| Formula | Space group | System | Theory | Remark | Surface energy σ [J m⁻²] |
|---|---|---|---|---|---|
| GaAlAsSb(11-20) surface | R3m | slab thickness = 8.3 Å | DFT-PBE | doubtful: it includes the strain energy of another functional's geometry | 0.49 |
| Sn2Ge2C(010) surface | Cm | slab thickness = 5.9 Å | DFT-PBE | - | 0.28 |